First-principles data

WCo7 (P-6m2), W 4f core electrons, reference: tungsten, in space group 229 by r²SCAN → Fermi-referenced E_B 31.28 eV, binding energy shift ΔE_B -0.12 eV, initial-state CLS 0.12 eV, relaxation contribution to the binding energy shift -0.24 eV
VPd2 (Immm), V 2p core electrons, reference: vanadium, in space group 229 by r²SCAN → Fermi-referenced E_B 511.96 eV, binding energy shift ΔE_B -0.14 eV, initial-state CLS 0.60 eV, relaxation contribution to the binding energy shift -0.74 eV
Sr5Pt2Ag (I4/mcm), Sr 3d core electrons, reference: strontium, in space group 225 by r²SCAN → Fermi-referenced E_B 133.38 eV, binding energy shift ΔE_B -0.82 eV, initial-state CLS -0.90 eV, relaxation contribution to the binding energy shift 0.09 eV
Ta3Al2C (P4132), Ta 4f core electrons, reference: tantalum, in space group 229 by r²SCAN → Fermi-referenced E_B 22.68 eV, binding energy shift ΔE_B 1.08 eV, initial-state CLS 0.91 eV, relaxation contribution to the binding energy shift 0.18 eV
AuCrTe4 (P2/m), Au 4f core electrons, reference: gold, in space group 225 by r²SCAN → Fermi-referenced E_B 84.83 eV, binding energy shift ΔE_B 0.83 eV, initial-state CLS 0.95 eV, relaxation contribution to the binding energy shift -0.12 eV
rock salt TaC (Fm-3m), C 1s core electrons by HSE06 → Fermi-referenced E_B 282.68 eV
Ta2CN (P4/mmm), C 1s core electrons by HSE06 → Fermi-referenced E_B 282.97 eV
Mo2CoB2 (Immm), Co 2p core electrons, reference: CoTe2, in space group 164 by r²SCAN → Fermi-referenced E_B 778.42 eV, binding energy shift ΔE_B 0.36 eV, initial-state CLS 0.58 eV, relaxation contribution to the binding energy shift -0.22 eV
1T-PtTe2, Pt 4f core electrons, reference: platinum, in space group 225 by r²SCAN → Fermi-referenced E_B 72.43 eV, binding energy shift ΔE_B 1.36 eV, initial-state CLS 0.89 eV, relaxation contribution to the binding energy shift 0.48 eV
TaW (Fd-3m), Ta 4f7/2 core level by HSE06 → Fermi-referenced E_B 21.35 eV
Sc2CoSi2 (C2/m), Co 2p core level, reference: CoTe2, in space group 164 by r²SCAN → Fermi-referenced E_B 778.19 eV, binding energy shift ΔE_B 0.13 eV, initial-state CLS 0.36 eV, relaxation contribution to the binding energy shift -0.24 eV
InTe-II, In 3d5/2 core electrons by HSE06 → Fermi-referenced E_B 441.68 eV
HfTa5C5 (C2/m), Hf 4f7/2 core level by HSE06 → Fermi-referenced E_B 14.51 eV
Mo2C (P-31m), C 1s core level, reference: graphite, in space group 194 by r²SCAN → Fermi-referenced E_B 283.20 eV, binding energy shift ΔE_B -1.20 eV, initial-state CLS -0.01 eV, relaxation contribution to the binding energy shift -1.19 eV
Pt2Te3 (R-3m), Te 3d core level, reference: NiTe2, in space group 164 by r²SCAN → Fermi-referenced E_B 573.00 eV, binding energy shift ΔE_B 0.38 eV, initial-state CLS 0.21 eV, relaxation contribution to the binding energy shift 0.17 eV
Ca2Pt2Al (C2/c), Pt 4f7/2 core electrons by HSE06 → Fermi-referenced E_B 70.58 eV